| Compound | Space group | Case | Method | Spin density integrated over the atom's Voronoi cell [electrons] |
|---|---|---|---|---|
| monoclinic HfO₂ | P2₁/c | defect pair of carbon replacing oxygen and tantalum replacing hafnium (C_O–Ta_Hf), charge +2, spin 1/2, on the O site with 3 Hf at a mean 2.08 Å, about C1 symmetry, nucleus: Hf with 7 O at 2.03 to 2.24 Å, 3.11 Å from the atom with the most spin | r2SCAN on HSE06 geometries | 0.011 |